Relaxed structures from a DFT study of the gas-phase abstraction Al(CH3CH(CH3)O)(CH3)2 + NH2 → Al(CH3CH(CH2)O)(CH3)2 + NH3

They can include metastable forms and fragments. Learned potentials proposed many of the starting structures.

The products' complex (1 Al, 5 C, 15 H, 1 N and 1 O atoms, doublet), relaxed in ωB97X-D3(BJ):
23
pbc="F F F"
Al 1.114 0.216 0.255
C 2.897 0.314 -0.559
H 2.971 -0.294 -1.479
H 3.151 1.349 -0.849
H 3.696 -0.024 0.126
C 0.756 1.042 2.009
H -0.176 0.681 2.48
H 1.574 0.856 2.729
H 0.659 2.139 1.927
C -2.341 1.023 -1.675
H -1.95 2.045 -1.798
H -2.21 0.486 -2.628
H -3.416 1.079 -1.441
C -1.555 0.309 -0.564
H -1.719 0.882 0.374
C -2.078 -1.082 -0.351
H -0.066 -1.979 0.771
H -2.983 -1.256 0.242
H -1.758 -1.867 -1.048
O -0.191 0.291 -0.901
N 0.936 -1.789 0.738
H 1.34 -2.374 0.013
H 1.35 -2.047 1.629

The reactants' complex (1 Al, 5 C, 15 H, 1 N and 1 O atoms, doublet), relaxed in ωB97X-D3(BJ):
23
pbc="F F F"
Al 0.768 0.152 1.024
C 1.394 1.564 2.218
H 0.857 1.511 3.181
H 2.471 1.476 2.438
H 1.214 2.567 1.799
C 2.135 0.998 -0.874
H 1.943 0.176 -1.567
H 1.548 1.915 -0.976
H 3.11 1.049 -0.383
C -2.953 -0.02 -0.575
H -3.357 0.281 0.402
H -2.911 0.874 -1.219
H -3.641 -0.75 -1.031
C -1.554 -0.607 -0.41
H -1.632 -1.509 0.232
C -0.955 -1.032 -1.75
H 0.039 -1.485 -1.609
H -1.596 -1.77 -2.259
H -0.845 -0.154 -2.408
O -0.73 0.35 0.222
N 1.419 -1.506 1.153
H 2.23 -1.758 1.697
H 1.047 -2.324 0.695
